[r2SCAN+rVV10] bare rutile TiO2(110), reaction HfCl4 → HfCl3* + Cl* (dissociative adsorption), 1.15 nm² cell (remark: sensitive to the slab's thickness): qB(reacting Ti, TS) = 2.32 e, qB(reacting O, TS) = -1.27 e, qB(reacting Hf, TS) = 2.48 e, qB(reacting Cl, TS) = -0.58 e
[r2SCAN+rVV10] clean (100) surface of TiN, reaction MoOF4 → MoOF3* + F* at a full inhibitor layer of acetylacetone (enol) (bound by Hacac → C5H7O2* + ½ H2; 3.4 per nm²), 1.78 nm² cell: QTAIM charge of the reacting Ti atom at the transition state = 2.04 e, QTAIM charge of the reacting Mo atom at the transition state = 2.56 e, QTAIM charge of the reacting F atom at the transition state = -0.76 e
[r2SCAN+rVV10] bare C54-TiSi2(001), reaction MoCl5 → MoCl4* + Cl* at a full inhibitor layer of butanal (bound by butanal → C4H7O* + H*; 3.8 per nm²), less one molecule per cell,, 1.57 nm² cell (remark: an unconfirmed saddle; other bonds change too; the inhibitors move aside, over an unknown barrier; the slab has a lower form): QTAIM charge of the reacting Ti atom at the transition state = 1.44 e, QTAIM charge of the reacting Si atom at the transition state = -0.52 e, QTAIM charge of the reacting Mo atom at the transition state = 1.28 e, QTAIM charge of the reacting Cl atom at the transition state = -0.60 e